When LiPrZn2Al2 (Cmmm, no. 65) is calculated with r2SCAN, the electrical resistivity of a square nanowire 8 nm wide at 300 K (r2SCAN) is 45.7 uOhm cm. We ran Boltzmann equation in the hybrid HSE06 on ZnMnS2 (Pna21) and found that its off-diagonal share of the lattice thermal conductivity at 300 K in an HSE06 BTE calculation is 1.06 % and its average fractional linewidth Γ/ω at T = 300 K from the HSE06 phonon BTE is 1.81 %. We ran r2SCAN on HfIr2B2 (Cc, no. 9) and found that its bulk modulus K is 277 GPa. We ran r2SCAN on YGaAs2 (Pna2_1, no. 33) and found that its atomic volume is 24 Å3/atom. When the (100) surface of CsWReSiN6 (I41/a) is calculated with r2SCAN, the E_vac − E_VBM is 5.7 eV. When MgHfAgB3 (R-3m, no. 166) is calculated with r2SCAN, the phonon-limited resistivity at 300 K along the most conductive direction (r2SCAN) is 8.31 uOhm cm. We ran r2SCAN on Zr5Pt3 (P6_3/mcm, no. 193) and found that its E_form is -0.9 eV/atom. When CuAl4As2 (R-3m, no. 166) is calculated with r2SCAN, the atomic volume is 20 Å3/atom. We ran r2SCAN on the (100) surface of BeB2CN4 (I-4) and found that its γ_surf is 4.9 J m-2. We ran r2SCAN on RhH3 (R-3c, no. 167) and found that its atomic volume is 7 Å3/atom. We ran r2SCAN on Zn4As2Br3(111) surface (Pa-3, no. 205) and found that its γ_surf is 0.4 J m-2. We ran PBEsol on Sc4As3Te(10-11) surface (R-3m, no. 166) and found that its γ_surf is 1.2 J m-2. Experiment gives Al2S3 (wurtzite) a band gap of 4.1 eV (298 K). When Al2S3 (I41/amd) is calculated with HSE06, the calculated Eg is 2.6 eV. When CaPb4Se5 (R-3m) is calculated with r2SCAN+rVV10, the E_form is -1.0 eV/atom. When Sr2ErNbO6 (C2/m, no. 12) (spin-unpolarized) is calculated with r2SCAN+rVV10, the bulk modulus K is 157 GPa. We ran r2SCAN on PdBe5 (F-43m) and found that its E_form is -0.3 eV/atom. When Hg2In3 (R-3m) is calculated with r2SCAN, the atomic volume is 26 Å3/atom. When FePtAl2 (P4/mmm) is calculated with r2SCAN, the E_form is -0.7 eV/atom. When YVH6 (C2/m, no. 12) is calculated with r2SCAN, the E_form is -0.3 eV/atom. When IrAl5As4Te2 (P4_2/mmc, no. 131) is calculated with HSE06, the calculated minimum direct band gap is 0.51 eV. When FeAlO2(OH)2 (Pmn2_1, no. 31) is calculated with r2SCAN+rVV10, the crystal density is 3.63 g/cm3, the energy above the convex hull of competing phases is 45 meV atom⁻¹ and the cohesive energy Ec is 5.07 eV/atom. We ran r2SCAN on Sr3AgHClF3 (Imm2) and found that its crystal density is 4.23 g/cm3, its energy above the convex hull of competing phases is 123 meV atom⁻¹ and its cohesive energy Ec is 4.27 eV/atom. We ran r2SCAN on Sc8O7N (Fm-3m, no. 225) and found that its magnetic moment per atom is 0.0 μB per atom. Measurements on MoS2 (2H, P63/mmc) find an electronic permittivity of 15.2 (in the basal plane, infrared reflectivity). We ran r2SCAN on 1T'''-molybdenum disulfide and found that its high-frequency dielectric constant ε∞ (r2SCAN) is 18.60.